First-principles data

[HISS] Si2CN4 (Aea2): mean atomic volume = 13 Å³/atom